DFT results

With DFT (PBEsol), we obtain for Au4Ga2Sn4BiSb [P-42m] (remark: doubtful) a mean density of states in a window of roughly ±0.4 eV centred on E_F of 0.496 states/eV per atom.
With r2SCAN meta-GGA, we obtain for RbKBaSr5 [Amm2] a mean density of states in a window of roughly ±0.4 eV centred on E_F of 1.215 states/eV per atom and an E_mix (ref. RbKBa6 and RbKSr6, both P-6m2) of 0.458 meV atom⁻¹.
Calculations on an antimony-for-germanium substitution (site 1 of 2) in CuGaGe2O6 [R3] (1 in 8) with r2SCAN+SOC yield a mean density of states in a window of roughly ±0.4 eV centred on E_F of 0.132 states/eV per atom.
Calculations on HfSTe [P3m1] with DFT (PBEsol) yield a mean density of states in a window of roughly ±0.4 eV centred on E_F of 0.248 states/eV per atom.
With DFT (PBE), we obtain for a phosphorus-for-nitrogen substitution in MoN (molybdenum mononitride) [P63/mmc] (1 in 16) a mean density of states in a window of roughly ±0.4 eV centred on E_F of 0.426 states/eV per atom.
Calculations on SrCaTiRuO6 [Pmmm] with DFT (PBE) yield a mean density of states in a window of roughly ±0.4 eV centred on E_F of 0.363 states/eV per atom, a spin polarization ratio near the Fermi energy of -2.33 % and a highest spin moment of any atom of 0.119 Bohr magnetons.
Calculations on an indium-for-silicon substitution (6-fold site) in HfTiCSi [Pm] (1 in 8) with DFT (PBEsol) yield a mean density of states in a window of roughly ±0.4 eV centred on E_F of 0.436 states/eV per atom.
Calculations on neutral boron at an interstitial site in ThNi2 [Fd-3m] (24-atom cell) with DFT (PBEsol) yield a mean density of states in a window of roughly ±0.4 eV centred on E_F of 0.920 states/eV per atom.